DFT results

| Crystal | Space group | Theory | Remark | Net moment [μB per atom] |
|---|---|---|---|---|
| Be6Fe6Sc | Immm | DFT-r2SCAN | - | 0.9 |
| TlPtK | Pnma | DFT-r2SCAN | - | 0.0 |
| RbLa3Au2O6 | R-3m | DFT-HSE06 | - | 0.0 |
| NiFeB2 | Pmc21 | DFT-r2SCAN | - | 0.0 |
| IrNaRb2O6 | Fm-3m | DFT-r2SCAN | - | 0.0 |
| PdNiTl2F6 | Fm-3m | DFT-PBE | - | 0.0 |
| TaTiNaO5 | P21/m | DFT-r2SCAN | - | 0.0 |
| LiSrVO4 | P63 | r²SCAN+rVV10 | - | 0.0 |
| BaZr(BO3)2 (barium zirconium borate) | R-3 | r²SCAN+rVV10 | - | 0.0 |
| TaCsSe3 | P63/mmc | DFT-HSE06 | - | 0.0 |
| Eu2CaTe3 | P6322 | DFT-r2SCAN | the magnetic order is undecided | 2.3 |
| Ni6Mn2H | P-3m1 | DFT-r2SCAN | - | 1.2 |
| TiCu2O3 | C2/m | DFT-HSE06 | - | 0.0 |
| Al3Pd2Np | P6/mmm | DFT-PBE | - | 0.0 |
| In2LuLi | Fm-3m | DFT-r2SCAN | - | 0.0 |
| KSi (potassium silicide) | P-43n | DFT-r2SCAN | - | 0.0 |